When N(O) (next to 3 Mg and 1 Zn) in MgZnO2 (space group Pmc21) (site fraction 1/16) is calculated with HSE06 (remark: doubtful: it includes the strain energy of another functional's geometry), the energy of substitution is 5.81 eV. When Pb(Mg) (site 1 of 5) in Mg15Y (space group P-6m2) (site fraction 1/45) is calculated with r²SCAN+SOC (remark: doubtful: it includes the strain energy of another functional's geometry), the energy of substitution is -0.20 eV. We ran BEEF-vdW on As(Si) (site 3 of 4) in Pt3Ni3Ge2Si4 (space group Pmm2) (site fraction 1/16) (remark: doubtful: it includes the strain energy of another functional's geometry) and found that its energy of substitution is 0.88 eV. We ran SevenNet-0 (machine-learned potential) on O(N) in Ti2InN (space group R3m) (site fraction 1/7) and found that its energy of substitution is -0.63 eV. When In(Ga) (site 3 of 3) in La2IrPt3Ga4 (space group C222) (site fraction 1/12) is calculated with rMS-RPBEl (remark: doubtful: it includes the strain energy of another functional's geometry), the energy of substitution is 1.06 eV. We ran r2SCAN on Pb(Bi) in a sheet of SiBiTe3 (site fraction 1/6) and found that its energy of substitution is 0.16 eV. When Ge(Zn) in La3Pd4Zn4 (space group C2/m) (site fraction 1/12) is calculated with r2SCAN, the energy of substitution is -0.43 eV. When Nb substituting for Ti in TiRh3In2 (space group P4/mmm) (1 in 4) is calculated with PBEsol, the energy of substitution is 1.21 eV. We ran r2SCAN on Hf(Al) in zinc aluminate spinel (space group Fd-3m) (site fraction 1/16) (remark: doubtful) and found that its energy of substitution is 2.67 eV. We ran PBEsol on Zn(Ga) in TaRuRhGa (space group I-4m2) (site fraction 1/8) and found that its energy of substitution is 0.37 eV. When Sb(Sn) in Au7AgIn2Sn2 (space group C2/m) (site fraction 1/4) is calculated with PET-OMat-S (machine-learned potential), the energy of substitution is 0.25 eV. We ran optB88-vdW on Cs(K) in KAuS3 (space group C2/c) (site fraction 1/6) (remark: doubtful: it includes the strain energy of another functional's geometry) and found that its energy of substitution is -0.13 eV. We ran PBEsol on S(Se) in FrAu3Se2 (space group P-3m1) (site fraction 1/12) and found that its energy of substitution is -0.18 eV. When As(Se) (next to 2 Pd and 1 Sn) in PdSnSe4 (space group C2/m) (site fraction 1/24) is calculated with SCAN+rVV10, the energy of substitution is 0.80 eV. We ran N12 on Hf substituting for Zr in Sc2ZrS3 (space group P63/mmc) (1 in 6) (remark: doubtful: it includes the strain energy of another functional's geometry) and found that its energy of substitution is 0.40 eV. We ran mBEEF on In(Sc) in ScSnTe (space group P4/nmm) (site fraction 1/8) (remark: doubtful: it includes the strain energy of another functional's geometry) and found that its energy of substitution is 3.12 eV. We ran r²SCAN+rVV10 on In(Al) in ZnAl2Te4 (zinc aluminum telluride) (space group P-42m) (site fraction 1/8) (remark: doubtful: it includes the strain energy of another functional's geometry) and found that its energy of substitution is 0.28 eV. When La(Y) in Y3BiO6 (space group R-3) (site fraction 1/12) is calculated with SevenNet-0 (machine-learned potential), the energy of substitution is 0.19 eV. We ran HSE06 on In(Si) in NiSi (nickel monosilicide) (space group Pmmn) (site fraction 1/16) (remark: doubtful: it includes the strain energy of another functional's geometry) and found that its energy of substitution is 1.55 eV. We ran r2SCAN on Sn(Al) (site 3 of 4) in Ca3YAl8 (space group P3m1) (site fraction 1/24) and found that its energy of substitution is -0.07 eV. We ran PBEsol on Sc(Ti) in TiMoMn4 (space group F-43m) (site fraction 1/4) and found that its energy of substitution is 0.63 eV. When Fe(Ni) in Mn2IrCo2NiGa2 (space group P-4m2) (site fraction 1/4) is calculated with r2SCAN (remark: doubtful), the energy of substitution is 1.15 eV. When Mg(In) (10-fold site) in AgIn3 (space group Pm-3m) (site fraction 1/18) is calculated with PET-OMat-S (machine-learned potential), the energy of substitution is -0.18 eV. We ran PBEsol on In(Ge) in GeSi7 (space group Pmn21) (site fraction 1/4) (remark: doubtful) and found that its energy of substitution is 1.16 eV.